We ran r2SCAN+rVV10 on the reaction Ge2H6(g) → Ge2H5* + H* (dissociative adsorption) at the two atoms of one dimer (bare Si and bare Si) on Si(001)-(2×1) with all other surface sites capped by H (surface supercell of 2.36 nm²) and found that its length of the new Ge-Si bond in the product is 2.39 Å and its length of the new H-Si bond in the product is 1.49 Å.